Calculated properties

cubic YMg2Zn (F-43m) | r2SCAN | volume 21.7 Å³ per atom
hexagonal Zr3Rh2AuAl3 (P-62m) | r2SCAN | resistivity times mean free path along worst axis 208 ×10⁻¹⁶ Ω m²
ZrTaAl2 (Pnma) | r2SCAN | volume 18.3 Å³ per atom
rhombohedral MgCdIn4Se8 (R3m) | r²SCAN+rVV10 | mean Bader charge (Mg) 1.68 e | mean Bader charge (Cd) 0.83 e | mean Bader charge (In) 1.25 e | mean Bader charge (Se) -0.94 e
Y2CoNiGe4 (Amm2) | r2SCAN | plasma frequency 4.47 eV | rms Fermi velocity 5.55 ×10⁵ m/s | resistivity times mean free path 14.2 ×10⁻¹⁶ Ω m² | lowest plasma frequency 2.68 eV | highest plasma frequency 5.30 eV | resistivity times mean free path along best axis 9.98 ×10⁻¹⁶ Ω m²
orthorhombic Cs2RbBr3 (Immm) | r²SCAN+rVV10 | formation energy -2.00 eV per atom
1T-HfSe2 (P-3m1) | r²SCAN+rVV10 | field gradient Vzz (Hf) -5.24 ×10²¹ V/m² | field gradient's asymmetry (Hf) 0.00 | quadrupole coupling size (Hf) 427 MHz | highest NQR line (Hf) 91.5 MHz | field gradient Vzz (Se) -0.38 ×10²¹ V/m² | field gradient's asymmetry (Se) 0.00
tetragonal MgTa2Co2 (P4/mbm) | r2SCAN | absorption of a small sphere in water (400 to 700 nm) 10 μm²/μm³ | absorption of a small sphere in water (700 to 1350 nm) 4.1 μm²/μm³
Ca2AlGeP (P21/m) | r²SCAN shifted to the HSE06 gap | refractive index at long wavelengths 3.40 | electronic permittivity 11.5 | refractive index at 589 nm 4.05 | birefringence at long wavelengths 0.386 | birefringence at 589 nm 0.217 | onset of direct absorption at 1 per μm 1.24 eV
GaBi (P4/nmm) | r²SCAN+rVV10 | quadrupole coupling size (Bi) 242 MHz | highest NQR line (Bi) 40.4 MHz
Ag2PdF8 (P21/c) | r²SCAN shifted to the HSE06 gap | computed onset above band gap 0.13 eV | onset of direct absorption at 10 per μm 2.67 eV | direct absorption at 589 nm 0.00 per μm | efficiency of an ideal solar cell 0.5 μm thick by direct absorption 13.6 %
monoclinic Ba2PdAu2 (C2/m) | r2SCAN | formation energy -0.74 eV per atom